With HSE06, we obtain for Ag2BaGeSeS3 (#8) a theoretical E_gap of 1.47 eV.
Calculations on Al2O3 (#148) with r2SCAN yield a theoretical E_gap of 3.07 eV. As measured, Al2O3 (phase not stated) has a band gap of 8.8 eV (approximate).
Calculations on InRbAs (#14) with r2SCAN+rVV10 yield a theoretical E_gap of 0.66 eV.
With HSE06, we obtain for Ge6N7 (#175) a theoretical E_gap of 2.95 eV.
Calculations on WLa2O6 (#15) with HSE06 yield a theoretical E_gap of 4.40 eV.
With HSE06, we obtain for SrGa12O19 (P63/mmc) a theoretical E_gap of 3.99 eV.
With r2SCAN+rVV10, we obtain for SnCaTe2 (#166) a theoretical E_gap of 1.33 eV.
Calculations on Mg7Be15In2Te24 (P1) (no spin) with HSEsol yield a theoretical E_gap of 0.97 eV.